## Si-terminated C49-TiSi₂(021) surface with one Si atom of its top plane replaced by Ag, axes a < c < b
BEEF-vdW on rescaled rev-vdW-DF2 geometries results
remark: the same calculation in rev-vdW-DF2 missed its lab check on pure metals; the real surface would probably be partly covered by its own adatoms
Ag_Si defect formation energy with chemical potentials from solid Ag and solid Si: 0.34 eV
segregation energy ΔE_seg referenced to a like site 5.4 Å beneath the surface (negative values favour this site): -1.53 eV

## substitutional Rh at a site 3.1 Å below the W(100) surface
r2SCAN+rVV10 on rescaled rev-vdW-DF2 geometries results
remark: the same calculation in rev-vdW-DF2 missed its lab check on pure metals
Rh_W defect formation energy with chemical potentials from solid Rh and solid W: 1.07 eV
segregation energy ΔE_seg referenced to a like site 4.6 Å beneath the surface (negative values favour this site): 0.26 eV

## La_W in a-Ru₄₆W₂₈N₂₆, mean over sites
PBEsol on r2SCAN geometries results
remark: not checked against measurements; a learned potential made the glass; only 2 sites gave a value
substitutional energy with respect to bulk lanthanum and bulk tungsten: -0.04 eV

## Ag in place of one Ti atom 0.4 Å below the Si/Ti-terminated TiSi(210) surface, axes b < c < a
r2SCAN+rVV10 on rescaled rev-vdW-DF2 geometries results
remark: the same calculation in rev-vdW-DF2 missed its lab check on pure metals
Ag_Ti defect formation energy with chemical potentials from solid Ag and solid Ti: 1.65 eV
segregation energy ΔE_seg referenced to a like site 5.1 Å beneath the surface (negative values favour this site): -1.90 eV